Calculated properties

PbSb4S7 (P-3m1) / HSE06+D3 / calculated minimum direct band gap: 0.60 eV / crystal density: 5.45 g/cc / ΔE vs. competing phases: 85 meV per atom
CuNaO (I4/mmm, #139) / r²SCAN+U+rVV10 / calculated minimum direct band gap: 2.04 eV